stannite SnZnAg$_2$S$_4$ was studied in BEEF-vdW, where its calculated band gap equals 0.3 eV.
Within HSE06, AgInC4N4 in P-43m is found to have a calculated band gap of 5.7 eV.